Ge$_2$Ga$_2$S$_5$ (space group P$\bar{3}$m1, #164) by rev-vdW-DF2 → formation enthalpy -0.50 eV atom⁻¹
silica (SiO$_2$) (space group Fd$\bar{3}$m, #227), +3.6% [001] uniaxial strain, lateral dimensions fixed by DFT-r2SCAN → electron band mass 0.58 m0 [experimental value: SiO2 (amorphous): electron mass 0.5 m_e (film, tunnelling effective mass, thermally grown thin oxide, Fowler-Nordheim tunnelling)]